Calculated properties

Within DFT (r2SCAN), the 16 O atoms (those within 4 Å of the defect) at an O vacancy with one H 2.0 Å away (charge -1; as H on metal; the missing O was bonded to 2 Ga and 2 Zn; the metals nearest to the vacant site are Ga at 1.5 Å, Zn at 1.6 Å, Ga at 2.0 Å, Zn at 2.7 Å and Zn at 2.8 Å) in Ga-Zn-O in the amorphous phase (Ga:Zn at. ratio 2:1) (remark: not checked against measurements; a learned potential made the glass; metals trap two of the electrons; without the cell's charged background, about 0.2 eV higher per unit of positive charge) is found to have an initial-state ⟨EB(defect) − EB(no defect)⟩ for the O 1s level of the same atoms of -0.06 eV.
Within DFT (r2SCAN), the 16 O atoms (those within 4 Å of the defect) at an O vacancy holding one H (charge -1; as H on metal; the missing O was bonded to 2 In and 1 Zn; nearest metals In at 1.8 Å, In at 1.9 Å, Zn at 2.2 Å, Ga at 3.3 Å and Zn at 3.5 Å) in a-InGaZnO4 (cooling rate 3 K/ps) (remark: not checked against measurements; a learned potential made the glass; it may ionize in a larger cell; metals trap two of the electrons, and in HSE06 such forms are almost never as stable as charge +1; without the cell's charged background, about 0.2 eV higher per unit of positive charge) is found to have an initial-state ⟨EB(defect) − EB(no defect)⟩ for the O 1s level of the same atoms of -0.10 eV.
The 10 non-hydroxyl O atoms (those within 4 Å of the defect) at interstitial H (charge -1; as a hydroxyl; nearest metals Ga at 2.4 Å, Zn at 2.5 Å, Zn at 2.5 Å, Zn at 2.7 Å and Zn at 2.7 Å) in Ga-Zn-O in the amorphous phase (Ga:Zn at. ratio 1:2) was studied in DFT (r2SCAN) (remark: not checked against measurements; a learned potential made the glass; metals trap two of the electrons, and in HSE06 such forms are almost never as stable as charge +1; includes a lasting rearrangement of the glass; without the cell's charged background, about 0.2 eV higher per unit of positive charge), where its initial-state ⟨EB(defect) − EB(no defect)⟩ for the O 1s level of the same atoms equals 0.11 eV.
Within DFT (r2SCAN), the 20 O atoms (those within 4 Å of the defect) at an O vacancy with one H 2.6 Å away (charge -1; as H on metal; the missing O was bonded to 2 In and 1 Ga; the metals nearest to the vacant site are In at 1.4 Å, In at 1.9 Å, Ga at 2.2 Å, In at 3.4 Å and In at 3.4 Å) in In-Ga-O in the amorphous phase (In:Ga at. ratio 2:1) (remark: not checked against measurements; a learned potential made the glass; metals trap two of the electrons, and in HSE06 such forms are almost never as stable as charge +1; without the cell's charged background, about 0.2 eV higher per unit of positive charge) is found to have an initial-state ⟨EB(defect) − EB(no defect)⟩ for the O 1s level of the same atoms of -0.01 eV.
The 14 O atoms (those within 4 Å of the defect) at an O vacancy (charge +2; the missing O was bonded to 1 Ga and 3 Zn; nearest metals Ga at 2.1 Å, Zn at 2.2 Å, Zn at 2.3 Å, Zn at 2.4 Å and Zn at 3.7 Å) in Ga-Zn-O in the amorphous phase (Ga:Zn at. ratio 1:1) was studied in DFT (r2SCAN) (remark: not checked against measurements; a learned potential made the glass; without the cell's charged background, about 0.2 eV higher per unit of positive charge), where its initial-state ⟨EB(defect) − EB(no defect)⟩ for the O 1s level of the same atoms equals 0.45 eV.
The 12 O atoms (those within 4 Å of the defect) at an O vacancy (charge +2; the missing O was bonded to 2 Ga and 1 Zn; nearest metals Ga at 2.1 Å, Zn at 2.6 Å, Zn at 3.0 Å, Ga at 3.3 Å and Zn at 3.4 Å) in Ga-Zn-O in the amorphous phase (Ga:Zn at. ratio 1:5) was studied in DFT (r2SCAN) (remark: not checked against measurements; a learned potential made the glass; without the cell's charged background, about 0.2 eV higher per unit of positive charge), where its initial-state ⟨EB(defect) − EB(no defect)⟩ for the O 1s level of the same atoms equals 0.32 eV.
The 11 O atoms (those within 4 Å of the defect) at an O vacancy (charge 0; the missing O was bonded to 1 In and 2 Zn; nearest metals Zn at 1.7 Å, In at 1.8 Å, Zn at 2.3 Å, Zn at 3.4 Å and Zn at 3.5 Å) in In-Zn-O in the amorphous phase (In:Zn at. ratio 1:1) was studied in DFT (r2SCAN) (remark: not checked against measurements; a learned potential made the glass; the structure isn't a minimum in HSE06), where its initial-state ⟨EB(defect) − EB(no defect)⟩ for the O 1s level of the same atoms equals 0.00 eV.
The 108 O atoms in In-Ga-O in the amorphous phase (In:Ga at. ratio 1:2) (melt-quench model no. 5, without defects) was studied in DFT (r2SCAN) (remark: not checked against measurements; a learned potential made the glass), where its average initial-state chemical shift in O 1s binding energy for the 24 sites that are 3-fold coordinated by gallium, referenced to the mean over all oxygen sites equals 0.09 eV, its average initial-state chemical shift in O 1s binding energy for the 3 sites that are 4-fold coordinated by gallium, referenced to the mean over all oxygen sites equals 0.44 eV, its mean initial-state ΔEB(O 1s) for the 17 sites with 2 In + 1 Ga coordination (zero at the mean of all O sites) equals -0.15 eV, its mean initial-state ΔEB(O 1s) for the 11 sites with 2 In + 2 Ga coordination (zero at the mean of all O sites) equals 0.16 eV, its mean initial-state ΔEB(O 1s) for the 7 sites with 3 In + 1 Ga coordination (zero at the mean of all O sites) equals 0.01 eV and its mean initial-state ΔEB(O 1s) for the 39 sites with 1 In + 2 Ga coordination (zero at the mean of all O sites) equals -0.05 eV.
The 10 O atoms (those within 4 Å of the defect) at an O vacancy (charge 0; the missing O was bonded to 2 In and 1 Ga; nearest metals Ga at 1.5 Å, In at 1.7 Å, In at 2.5 Å, Ga at 2.8 Å and Zn at 3.1 Å) in amorphous 2:3:1 indium-gallium-zinc oxide was studied in DFT (r2SCAN) (remark: not checked against measurements; a learned potential made the glass), where its initial-state ⟨EB(defect) − EB(no defect)⟩ for the O 1s level of the same atoms equals -0.01 eV.
The 11 O atoms (those within 4 Å of the defect) at an O vacancy (charge 0; the missing O was bonded to 3 In and 1 Zn; nearest metals In at 1.6 Å, In at 2.1 Å, In at 2.4 Å, Zn at 2.7 Å and In at 3.7 Å) in In-Zn-O in the amorphous phase (In:Zn at. ratio 2:1) was studied in DFT (r2SCAN) (remark: not checked against measurements; a learned potential made the glass; it may ionize in a larger cell), where its initial-state ⟨EB(defect) − EB(no defect)⟩ for the O 1s level of the same atoms equals 0.05 eV.
Within DFT (r2SCAN), the 13 O atoms (those within 4 Å of the defect) at an O vacancy holding one H (charge +1; as H on metal; the missing O was bonded to 3 In; nearest metals In at 2.0 Å, In at 2.5 Å, In at 3.2 Å, In at 3.3 Å and Ga at 3.5 Å) in amorphous In-Ga-Zn oxide (In:Ga:Zn = 3:2:1) (remark: not checked against measurements; a learned potential made the glass; without the cell's charged background, about 0.2 eV higher per unit of positive charge) is found to have an initial-state ⟨EB(defect) − EB(no defect)⟩ for the O 1s level of the same atoms of 0.10 eV.
Within DFT (r2SCAN), the 12 O atoms (those within 4 Å of the defect) at interstitial H (charge -1; as H on metal; nearest metals In at 1.8 Å, In at 2.2 Å, In at 2.8 Å, In at 3.0 Å and In at 3.3 Å) in In-Zn-O in the amorphous phase (In:Zn at. ratio 5:1) (remark: not checked against measurements; a learned potential made the glass; the structure isn't a minimum in HSE06; usually not the lowest form at this charge; without the cell's charged background, about 0.2 eV higher per unit of positive charge) is found to have an initial-state ⟨EB(defect) − EB(no defect)⟩ for the O 1s level of the same atoms of -0.11 eV.
The 11 non-hydroxyl O atoms (those within 4 Å of the defect) at interstitial H (charge +1; as a hydroxyl; nearest metals Ga at 2.2 Å, Ga at 2.5 Å, In at 2.6 Å, Ga at 2.8 Å and Ga at 3.0 Å) in In-Ga-O in the amorphous phase (In:Ga at. ratio 1:5) was studied in DFT (r2SCAN) (remark: not checked against measurements; a learned potential made the glass; without the cell's charged background, about 0.2 eV higher per unit of positive charge), where its initial-state ⟨EB(defect) − EB(no defect)⟩ for the O 1s level of the same atoms equals 0.15 eV.
The 8 non-hydroxyl O atoms (those within 4 Å of the defect) at interstitial H (charge -1; as a hydroxyl; nearest metals Zn at 2.5 Å, Zn at 2.7 Å, Zn at 2.8 Å, Zn at 2.8 Å and Ga at 3.0 Å) in amorphous 1:1:4 indium-gallium-zinc oxide was studied in DFT (r2SCAN) (remark: not checked against measurements; a learned potential made the glass; metals trap two of the electrons, and in HSE06 such forms are almost never as stable as charge +1; without the cell's charged background, about 0.2 eV higher per unit of positive charge), where its initial-state ⟨EB(defect) − EB(no defect)⟩ for the O 1s level of the same atoms equals 0.01 eV.
Within DFT (r2SCAN), the 20 non-hydroxyl O atoms (those within 4 Å of the defect) at an O vacancy holding two H (charge +2; as one H on metal and a hydroxyl; the missing O was bonded to 4 Zn; nearest metals Zn at 1.9 Å, Zn at 1.9 Å, Zn at 2.0 Å, Zn at 2.0 Å and Ga at 3.6 Å) in amorphous In-Ga-Zn oxide (In:Ga:Zn = 5:1:6) (remark: not checked against measurements; a learned potential made the glass; without the cell's charged background, about 0.2 eV higher per unit of positive charge) is found to have an initial-state ⟨EB(defect) − EB(no defect)⟩ for the O 1s level of the same atoms of 0.14 eV.